[r2SCAN] aluminum orthoborate (space group No. 9): crystallographic density Dx = 3.66 g/cm³, energy above the lowest-energy combination of other phases = 80 meV per atom, cohesive energy per atom = 6.54 eV per atom
[r2SCAN] Ta2CuB2 (space group Cmmm): crystallographic density Dx = 13.08 g/cm³, energy above the lowest-energy combination of other phases = 128 meV per atom, cohesive energy per atom = 7.02 eV per atom, electronic density of states at the Fermi level N(EF) = 0.26 per eV per atom
[r2SCAN] BaZrSnO5 (space group Cm): crystallographic density Dx = 5.93 g/cm³, energy above the lowest-energy combination of other phases = 120 meV per atom, cohesive energy per atom = 5.99 eV per atom
[r2SCAN] Ba2NiRuTe6 (space group P2/m): crystallographic density Dx = 6.15 g/cm³, energy above the lowest-energy combination of other phases = 88 meV per atom, cohesive energy per atom = 3.81 eV per atom, electronic density of states at the Fermi level N(EF) = 0.21 per eV per atom
[r2SCAN] Hf2Re5Al3 (space group R-3m): crystallographic density Dx = 14.68 g/cm³, energy above the lowest-energy combination of other phases = 358 meV per atom, cohesive energy per atom = 6.23 eV per atom, electronic density of states at the Fermi level N(EF) = 0.89 per eV per atom
[r2SCAN+rVV10] GaCrGeS5 (space group P-1): crystallographic density Dx = 3.67 g/cm³, energy above the lowest-energy combination of other phases = 41 meV per atom, cohesive energy per atom = 3.98 eV per atom
[r2SCAN+rVV10] CrHfTiO₇ (space group No. 5): crystallographic density Dx = 4.37 g/cm³, energy above the lowest-energy combination of other phases = 84 meV per atom, cohesive energy per atom = 6.30 eV per atom
[r2SCAN+U] TlWO3 (space group I41/a): crystallographic density Dx = 9.78 g/cm³, energy above the lowest-energy combination of other phases = 40 meV per atom, electronic density of states at the Fermi level N(EF) = 0.19 per eV per atom
[r2SCAN+U+rVV10] BiCoMn₂O₆ (space group No. 26): crystallographic density Dx = 7.17 g/cm³, energy above the lowest-energy combination of other phases = 37 meV per atom, electronic density of states at the Fermi level N(EF) = 0.11 per eV per atom
[r2SCAN] Mo₂CoNiPt₃ (space group No. 12): crystallographic density Dx = 15.23 g/cm³, energy above the lowest-energy combination of other phases = 26 meV per atom
[r2SCAN+U] Ge₂VO₆ (space group No. 15): crystallographic density Dx = 4.28 g/cm³, energy above the lowest-energy combination of other phases = 97 meV per atom
[r2SCAN] Li6NI3 (space group Fm-3m): crystallographic density Dx = 3.33 g/cm³, energy above the lowest-energy combination of other phases = 35 meV per atom, cohesive energy per atom = 2.80 eV per atom
[r2SCAN+rVV10] Tl₉BiTe₆ (space group No. 87): crystallographic density Dx = 9.00 g/cm³, energy above the lowest-energy combination of other phases = -18 meV per atom, cohesive energy per atom = 2.78 eV per atom
[r2SCAN] Ca3ZrO5 (space group Pm): crystallographic density Dx = 3.98 g/cm³, energy above the lowest-energy combination of other phases = 37 meV per atom, cohesive energy per atom = 6.30 eV per atom
[r2SCAN+U] CaCu3GeTc3O12 (space group R-3): crystallographic density Dx = 6.38 g/cm³
[r2SCAN+rVV10] In₂SbSe₅ (space group No. 12), NM calculation: crystallographic density Dx = 5.90 g/cm³, cohesive energy per atom = 3.19 eV per atom
[r2SCAN+rVV10] Al₂AsSe₅ (space group No. 14), NM calculation: crystallographic density Dx = 4.10 g/cm³, cohesive energy per atom = 3.62 eV per atom
[r2SCAN] La6Co5GeC5 (space group Pmmm): crystallographic density Dx = 6.59 g/cm³, energy above the lowest-energy combination of other phases = 61 meV per atom, cohesive energy per atom = 5.52 eV per atom, electronic density of states at the Fermi level N(EF) = 0.35 per eV per atom
[r2SCAN+rVV10] SiSe₃ (space group No. 14): crystallographic density Dx = 3.76 g/cm³, energy above the lowest-energy combination of other phases = 52 meV per atom, cohesive energy per atom = 3.56 eV per atom
[r2SCAN+rVV10] Pt3Te (space group I4/mmm), no spin: crystallographic density Dx = 15.42 g/cm³, cohesive energy per atom = 5.32 eV per atom, electronic density of states at the Fermi level N(EF) = 0.799 per eV per atom
[r2SCAN] GdIrO3 (space group P21/c): crystallographic density Dx = 10.13 g/cm³, energy above the lowest-energy combination of other phases = 84 meV per atom, cohesive energy per atom = 6.16 eV per atom, electronic density of states at the Fermi level N(EF) = 0.27 per eV per atom
[r2SCAN] Al2RhO5 (space group Cmcm): crystallographic density Dx = 4.73 g/cm³, energy above the lowest-energy combination of other phases = 155 meV per atom, cohesive energy per atom = 5.62 eV per atom
[r2SCAN+rVV10] LaVP₂ (space group No. 8): crystallographic density Dx = 5.02 g/cm³, energy above the lowest-energy combination of other phases = 72 meV per atom, cohesive energy per atom = 5.37 eV per atom, electronic density of states at the Fermi level N(EF) = 0.19 per eV per atom
[r2SCAN] Mn₂Ga₃ (space group No. 139): crystallographic density Dx = 7.29 g/cm³, energy above the lowest-energy combination of other phases = 89 meV per atom, cohesive energy per atom = 3.11 eV per atom, electronic density of states at the Fermi level N(EF) = 0.29 per eV per atom
[r2SCAN+rVV10] Pt₃S₂ (space group No. 166): crystallographic density Dx = 12.60 g/cm³, energy above the lowest-energy combination of other phases = 138 meV per atom, cohesive energy per atom = 5.18 eV per atom, electronic density of states at the Fermi level N(EF) = 0.24 per eV per atom
[r2SCAN] AlSbO4 (space group R32): crystallographic density Dx = 2.91 g/cm³, energy above the lowest-energy combination of other phases = 348 meV per atom, cohesive energy per atom = 4.88 eV per atom
[r2SCAN+U+rVV10] CuFe₂O₂F₄ (space group No. 136): crystallographic density Dx = 4.81 g/cm³, energy above the lowest-energy combination of other phases = 38 meV per atom
[r2SCAN+U] CoRuO3 (space group Pmn21): crystallographic density Dx = 6.29 g/cm³, energy above the lowest-energy combination of other phases = 22 meV per atom, electronic density of states at the Fermi level N(EF) = 0.22 per eV per atom
[r2SCAN] Li₃YMn₂Zr₂N₆ (space group No. 8): crystallographic density Dx = 5.05 g/cm³, energy above the lowest-energy combination of other phases = 93 meV per atom, cohesive energy per atom = 5.15 eV per atom
[r2SCAN+rVV10] AlSbO₃S (space group No. 2): crystallographic density Dx = 3.88 g/cm³, energy above the lowest-energy combination of other phases = 50 meV per atom, cohesive energy per atom = 5.02 eV per atom
[r2SCAN+rVV10] CdMnSe₂ (space group No. 33): crystallographic density Dx = 5.10 g/cm³, energy above the lowest-energy combination of other phases = 11 meV per atom, cohesive energy per atom = 3.36 eV per atom
[r2SCAN] Tl₃GaSb₄ (space group No. 215): crystallographic density Dx = 6.91 g/cm³, energy above the lowest-energy combination of other phases = 103 meV per atom, cohesive energy per atom = 2.39 eV per atom, electronic density of states at the Fermi level N(EF) = 0.04 per eV per atom